Calculated properties

RPBE gives NH₃ adsorbed on the clean Ru(101̄0) surface (1.09 intact molecules per nm²) a d_min(N_ads-Ru_surf) of 2.24 Å.